An O atom (bonded to 1 In, 1 Ga and 2 Zn; 3.20 Å from the defect) at an O vacancy holding two H (charge 0; as two H on metals; the missing O was bonded to 3 In and 1 Ga; nearest metals Ga at 1.7 Å, In at 2.1 Å, In at 2.3 Å, In at 2.6 Å and Zn at 3.4 Å) in amorphous InGaZnO4 was studied in r2SCAN (remark: such values missed their lab check; a learned potential made the glass), where its oxygen-17 quadrupolar coupling C_Q equals -2.95 MHz and its quadrupole asymmetry parameter η equals 0.86.